Calculated properties

r2SCAN meta-GGA gives Hf12MgLi3N16 in No. 229 (elements: Hf and Li) an energy of the cheapest swap of Hf and Li of -0.04 eV.